compound  space group  case  functional  remark  result
abstraction reaction WCl6 + CH3 → WCl5 + CH3Cl in the gas phase  -  -  ωB97M-V//ωB97X-D3(BJ)  this method missed its lab check on activation energies; strong spin-orbit coupling is left out  activation enthalpy at 298 K (from separated reactants, doublet path) 0.7 kJ/mol
SiMe2Cl2 adsorbed on bare NiAl(110)  -  coverage 1.08 per nm², reacted: split into SiC2H6Cl (on Al and Ni) and Cl (on Al and Ni), 1 Si-Cl bond opened  rev-vdW-DF2  the same calculation in r2SCAN+rVV10 missed its lab check; other products may be lower  reactive adsorption energy from the gas (negative if exothermic) -1.09 eV
Ta4N3  I4/mmm  Ru migration by the interstitial mechanism, an ordered alloy  r2SCAN  -  Bader charge of Ru (in the lowest state) -1.42 e; magnetic moment of Ru (in the lowest state) 0.0 μB; relaxation volume (in the lowest state) 16.7 Å³; shortest Ru-Ta distance (in the lowest state) 2.30 Å
one Ti atom on free-standing monolayer 1T-HfS2 with one S vacancy in the upper face  -  -  HSE06+rVV10 on r2SCAN+rVV10 geometries  the same calculation in r2SCAN+rVV10 missed its lab check; may not be converged  energy relative to the free atom (at the transition state for passing through) -1.58 eV; energy relative to an adatom on the pristine sheet (at the transition state for passing through) 2.21 eV
Ru in place of one Co atom 3.0 Å below the Co/Si-terminated CoSi(100) surface  -  -  BEEF-vdW on rescaled rev-vdW-DF2 geometries  the same calculation in rev-vdW-DF2 missed its lab check on pure metals; the clean slab may be magnetic  substitution energy (Ru taken from solid Ru, Co returned to ferromagnetic solid Co) 0.17 eV
intermediate formed during Si–O scission of Si(OH)2F-OSiH3 (SiO2 model cluster) by NH2O⁻ in water  -  3 further explicit waters, etchant at 1 mol/L, associative path; at this point: adduct  B3LYP-D4/C-PCM  -  Si-O distance (bond to the leaving group) 1.668 Å
amorphous In-Ga-Zn oxide (In:Ga:Zn = 1:3:2)  -  O vacancy holding one H (charge 0; as H on metal; the missing O was bonded to 2 Ga and 1 Zn; nearest metals Ga at 1.9 Å, Zn at 1.9 Å, Ga at 2.5 Å, Ga at 3.2 Å and In at 3.4 Å)  HSE06  not checked against measurements; a learned potential made the glass  energy relative to the mean of the two neighbouring charge states (positive if this form is never stable) 1.04 eV
gaseous MnI(CO)5⁺  -  doublet, cation of: pentacarbonyliodomanganese  B2GP-PLYP-D3(BJ)//ωB97X-D3(BJ)  -  electronic energy of the sextet relative to the doublet 0.56 eV
monolayer SnSe in the SnS structure  -  at -1% biaxial strain, in a form with the cell's two metals shifted opposite ways, on the polar form's lattice  r2SCAN  not checked against measurements  energy relative to the polar form 79.10 meV per 4-atom cell
diamond cubic Si  Fd-3m  Pd on Si's site, charge +1, spin 1/2, about C3v symmetry, nucleus: Si with 3 Si at 2.34 to 2.38 Å and 1 Pd at 2.38 Å, 3.99 Å from the atom with the most spin, mean of 3 alike  DD-PBE0 on HSE06 geometries  -  net spin on the atom (in its Voronoi cell) 0.040 electrons
α-quartz SiO2  #154  point defect Au_i, charge +2, spin 1/2, about C2 symmetry, nucleus: O with 2 Si at 1.70 Å and 1 Au at 2.04 Å, 2.04 Å from the atom with the most spin, mean of 2 alike  HSE06  -  isotropic ¹⁷O hyperfine coupling a -29.8 MHz; axial ¹⁷O hyperfine coupling b (A∥ = a + 2b) -13.2 MHz; quadrupole coupling eQVzz/h of ¹⁷O 6.96 MHz; field-gradient asymmetry η 0.03; net spin on the atom (in its Voronoi cell) 0.074 electrons; net s spin on the atom (in its PAW sphere) 0.004 electrons
a-InGaZnO (In:Ga:Zn = 1:2:1)  -  O atom (bonded to 1 In, 1 Ga and 1 Zn; 3.81 Å from the defect) at an O vacancy holding two H (charge 0; as two H on metals; the missing O was bonded to 1 In, 2 Ga and 1 Zn; nearest metals Ga at 1.8 Å, Ga at 2.1 Å, In at 2.1 Å, Zn at 2.6 Å and Zn at 3.6 Å)  LAK on r2SCAN geometries  such values missed their lab check; a learned potential made the glass; the sign means little, as η is near 1  quadrupole coupling C_Q of ¹⁷O -3.95 MHz
cubic Mo  #229  decohesion between adjacent (100) planes, cut between atomic planes 1.58 Å apart  r2SCAN  r2SCAN probably overstates the clean faces' magnetism  traction (at a rigid opening of 1.05 Å) 37.1 GPa; traction (at a rigid opening of 1.4 Å) 28.9 GPa; traction (at a rigid opening of 1.9 Å) 18.0 GPa; traction (at a rigid opening of 2.6 Å) 8.15 GPa; traction (at a rigid opening of 3.6 Å) 2.96 GPa
a Ge dangling bond (backed by two Si and one Ge) near the interface of SiO2 on relaxed Si0.5Ge0.5(001)  -  0.9 Å into the Si0.5Ge0.5 from interface 1, Fermi level at the VBM of Si0.5Ge0.5, against H2 molecules  r2SCAN  one site in one model; not checked against measurements  formation energy from the H-passivated site (charge 0) 0.97 eV; formation energy from the H-passivated site (charge -1) 1.06 eV
a-InZnO (In:Zn = 1:1)  -  O atom (bonded to 2 In and 2 Zn; 3.81 Å from the defect) at an O vacancy holding one H (charge -1; as H on metal; the missing O was bonded to 2 In and 1 Zn; nearest metals In at 1.9 Å, Zn at 2.1 Å, In at 2.2 Å, In at 3.2 Å and Zn at 3.6 Å)  r2SCAN  not checked against measurements; a learned potential made the glass; the structure isn't a minimum in HSE06; it may ionize in a larger cell; metals trap two of the electrons, and in HSE06 such forms are almost never as stable as charge +1; without the cell's charged background, about 0.2 eV higher per unit of positive charge; with the core hole its sign may differ  initial-state O 1s binding-energy shift (relative to its element's mean in the defect-free film) -0.03 eV; initial-state O 1s binding-energy shift (relative to the same atom without the defect) 0.07 eV
H2S adsorption on clean Ia-3 Y2O3(111)  -  coverage 0.52 per nm², intact  r2SCAN+rVV10  not checked against measurements; at best metastable, as a reacted form is lower in r2SCAN+rVV10  adsorption energy (negative if bound) -0.42 eV
a-Si3N4 slab terminated by NH2 (4.3 nm⁻²) and NH (4.3 nm⁻²)  -  reaction N-H* + HfCp(NMe2)3 → N-Hf(C5H5)(NMe2)2* + HNMe2 (HfCp(NMe2)3 = (cyclopentadienyl)tris(dimethylamido)hafnium) at a full inhibitor layer of acetylacetone (enol) (bound by Hacac + NH2* → C5H7O2* + NH3; 3.4 per nm²), less one molecule per cell,, 1.16 nm² cell, gas at 10 Pa  transition-state theory on optB88-vdW//r2SCAN+rVV10  not checked against measurements; from a constrained structure, not a true saddle; its edge-sharing tetrahedra may be unusually reactive; one patch of a glass that a learned potential made; the slab has a lower form; with estimated vibrations  log10 of the net rate per site in s⁻¹, ignoring competing reactions (150 °C) -17.5; log10 of the net rate per site in s⁻¹, ignoring competing reactions (250 °C) -14.9; log10 of the net rate per site in s⁻¹, ignoring competing reactions (350 °C) -13.2
Ta(NH)Cl2* → TaCl2* + NH* on the N-terminated ε-TaN(10-11) surface  -  -  r2SCAN+rVV10//rev-vdW-DF2  the same calculation in rev-vdW-DF2 missed its lab check; the saddle has no imaginary mode on a rigid slab; the barrier may be far too high, as the path may not begin at the reactant's lowest pose  activation barrier from the adsorbed reactant 1.03 eV
8-formula-unit anatase TiO2 cell containing 2 substitutional La_Ti and 2 interstitial H_i  -  lowest arrangement found, stress-free  PBEsol  the same calculation in r2SCAN+rVV10 missed its lab check; the rutile cell is probably only metastable; the rutile cell is partly reconstructed; the anatase cell is partly reconstructed; these methods wrongly put other TiO2 phases below rutile  energy relative to the rutile phase -137.6 meV per formula unit
clean Si(001)-2×1, with one As atom just under the site  -  reaction Si2H6(g) → Si2H5* + H* (dissociative adsorption) at the two atoms of one dimer (bare Si and bare Si), 2.36 nm² cell  r2SCAN+rVV10  -  zero-point correction to the activation barrier (from the adsorbed state) -0.02 eV; zero-point correction to the transition-state energy (relative to the separated reactants) 0.00 eV; zero-point correction to the adsorption energy before reaction 0.02 eV; zero-point correction to the reaction energy (from the separated reactants to the product) 0.04 eV
the gas-phase reaction GeH3(OEt) → GeH3 + OEt  -  -  a collision-limit estimate on r2SCAN-D4//PBE0-D3(BJ)  not checked against measurements  log10 of an upper bound on the high-pressure rate constant in s⁻¹ (200 °C) -18.0; log10 of an upper bound on the high-pressure rate constant in s⁻¹ (300 °C) -11.5; log10 of an upper bound on the high-pressure rate constant in s⁻¹ (400 °C) -7.0
one lithium atom on free-standing monolayer 1H-MoS2 with a vacancy of one molybdenum and all its six sulfur neighbours  -  -  HSE06+rVV10 on r2SCAN+rVV10 geometries  not checked against measurements; the empty opening is metastable; leaving the opening costs more; this method shows no barrier at that structure  barrier to pass through the sheet from where it lands -0.07 eV
bare hexagonal La2O3(0001)  -  reaction La(HCOO)* + HCOOH(g) → La(HCOO)2* + H* (on O) at a top La atom (originally bonded to 6 O), 1.20 nm² cell  rev-vdW-DF2//r2SCAN+rVV10  not checked against measurements  reaction energy of the ligand's uptake -1.93 eV
bare TiN(100) surface  -  reaction [C5H7O2]* + Hf(NMe2)4 → NMe2* + [C5H7O2]Hf(NMe2)3* (Hf(NMe2)4 = tetrakis(dimethylamido)hafnium) at a full inhibitor layer of acetylacetone (enol) (bound by Hacac → C5H7O2* + ½ H2; 3.4 per nm²), 1.78 nm² cell, gas at 10 Pa  transition-state theory on optB88-vdW//r2SCAN+rVV10  not checked against measurements; from a constrained structure, not a true saddle; its electronic state is in doubt; with estimated vibrations  Arrhenius activation energy of the reaction from the adsorbed state (250 °C) 3.68 eV; log10 of the rate constant of the reaction from the adsorbed state in s⁻¹ (250 °C) -27.7